Task: estimate the DFT-r2SCAN result for an O atom (bonded to 3 In and 1 Zn; 3.61 Å from the defect) at an O vacancy (charge +2; the missing O was bonded to 1 In and 3 Zn; nearest metals Zn at 2.2 Å, In at 2.2 Å, Zn at 2.3 Å, Zn at 2.3 Å and In at 2.8 Å) in amorphous In-Ga-Zn oxide (In:Ga:Zn = 5:1:3) (remark: not checked against measurements; a learned potential made the glass; without the cell's charged background, about 0.2 eV higher per unit of positive charge; with the core hole its sign may differ).
Answer: O 1s XPS binding energy shift (initial-state approximation) referenced to the mean of all O sites in the defect-free film 0.26 eV and initial-state O 1s core-level binding energy shift relative to the same atom in the defect-free structure 0.18 eV